Within PW91, Hf3NbAlSi3 (Pm) is found to have a computed band gap Eg of 0.00 eV.